DFT results

At the r²SCAN level, CdS₂O₇ in P2₁/c shows an average volume per atom of 14.0 Å^3/atom.

According to r²SCAN, the yttrium indium silicide Y₄InSi₃ in Pmm2 has a resistivity–mean free path product along the worst axis of 65.5 ×10⁻¹⁶ Ω m².